According to HSE06 hybrid DFT, the V(As)–Mg(Ga) center in ZB gallium arsenide (charge +1, spin 1/2, about C3v symmetry, nucleus: As with 4 Ga at 2.45 to 2.46 Å, 6.03 Å from the atom with the most spin, mean of 6 alike) (remark: this charge is never the stable one; not fully relaxed; the isotropic part lacks core polarization; in a test radical the isotropic part was over 25% off the all-electron value) has an isotropic ⁷⁵As hyperfine coupling a of 15.4 MHz and an axial ⁷⁵As hyperfine coupling b (A∥ = a + 2b) of 1.23 MHz.